With ωB97X-D3(BJ), we obtain for gaseous BF2(OH) (name: difluoro(hydroxy)borane) a shortest B-F distance (center to ligand) of 1.324 Å, a longest B-F distance (center to ligand) of 1.334 Å, a B-O distance of 1.351 Å, a F-B-F angle of 118 degrees, a smallest F-B-O angle of 120 degrees and a largest F-B-O angle of 122 degrees.